First-principles data

crystal, symmetry, case, functional, remark, result
Ag₄Cu₅, -, "(001)-cut slab, about 12 Å thick ({531} on the underlying cubic axes), with Pt for the outermost Ag", optB88-vdW, -, average DOS within approximately ±0.2 eV of the Fermi level 0.316 states/eV per atom
AgCdGaTe3, Cm, "(010) surface, 8.9 Å film", r2SCAN, -, electron affinity 3.64 eV
AgCu₆, R3̄, "point defect Cu_Ag×, 28-atom cell, Cu-rich", LDA, doubtful: it includes the strain energy of another functional's geometry, E_f 0.33 eV
A15 AuTi₃, -, "point defect Fe_Ti, 1 in 24", r2SCAN, "doubtful: the cells may be in different spin or electronic states, so their differences needn't come from the stated change", cell length a 5.075 angstrom; average bond length at the dopant site (14 nearest neighbors) 2.925 angstrom; ΔV_atom/V_atom -0.510 %
C₄MoTa₂W, P3m1, "point defect Nb_Ta (site 1 of 2), 1 in 8", HSE06, -, ΔE_sub 0.08 eV
GaMgSc, P6₃/mmc, "(101̄0) surface, 8.2 Å film", HSE06, doubtful: it includes the strain energy of another functional's geometry, surface energy γ 1.66 J m-2
Al₂TiV, I4/mmm, -, PBEsol, -, lowest zone-center optical phonon frequency (negative if imaginary) 173.6 cm^-1
MoRu5, P-6m2, "W substituting for Mo, 25% W", r2SCAN, -, average bond length at the dopant site (12 nearest neighbors) 2.730 angstrom; ΔV_atom/V_atom 0.109 %